First-principles data

According to PET-OMAD-S (machine-learned potential), a two-dimensional crystal of Hf₃SSe₄Te₃Zr (remark: doubtful: the cell and its end members may not have kept one structure) has a mixing energy relative to isostructural Hf₄Se₄Te₃S and Zr₄Se₄Te₃S sheets of -0.974 meV atom⁻¹.